With rev-vdW-DF2 on r2SCAN+rVV10 geometries, we obtain for the reaction Si-C + NH3 → Si-NH2 + H-C of one molecule with one Si-C bond in a-SiCN:H with 39 at.% H (modeled as Si$_{36}$N$_{22}$C$_{28}$H$_{54}$) (at one 1.89 Å bond picked for a low product, with the attacked Si bonded to 1 H, 1 N and 2 C, and the leaving C to 1 H and 3 Si at angles of 90°, 110° and 146° to the bond) (remark: not checked against measurements; the glass is a bond-switching model) a reactant complex energy with respect to the isolated molecule and the empty glass of -0.45 eV.